Calculated properties

SnSiO4 (C2), +1.5% biaxial strain in the (100) plane
functional: HSE06@PBE
calculated minimum vertical band gap: 4.063 eV

CsBaI3 (Pm-3m)
functional: HSE06@PBE
calculated minimum vertical band gap: 4.565 eV

Pb2Bi2Te5 (Cm)
functional: HSE03
calculated minimum vertical band gap: 0.364 eV

FePI (Pmn21), +1% uniaxial strain along [010]
functional: DFT-r2SCAN
calculated minimum vertical band gap: 0.842 eV

HfZrO4 (P-4m2)
functional: mBJ
calculated minimum vertical band gap: 5.367 eV

LiBaLaTeO6 (F-43m), at 4 GPa
functional: HSE06@PBE
calculated minimum vertical band gap: 5.753 eV

YScInN3 (P3m1), +0.8% biaxial strain in the (10-10) plane
functional: PBE0
calculated minimum vertical band gap: 3.863 eV

1T-HfS2 (P-3m1), -3% biaxial strain in the (0001) plane
functional: GW (G₀W₀@PBE)
calculated minimum vertical band gap: 2.448 eV

NaNbN2 (R-3m), +3% biaxial strain in the (0001) plane, other dimensions held
functional: SCAN
calculated minimum vertical band gap: 1.312 eV

KScSTe (Pmm2)
functional: SCAN
calculated minimum vertical band gap: 1.862 eV

8H-SiC
functional: HSE06@PBE
calculated minimum vertical band gap: 3.890 eV
measured: SiC (cubic, F-43m): smallest direct gap = 6.0 eV (300 K)

InSe, isolated sheet, -1.2% uniaxial strain in its plane, at right angles to a shortest lattice vector
functional: PBE0@PBE
calculated minimum vertical band gap: 2.921 eV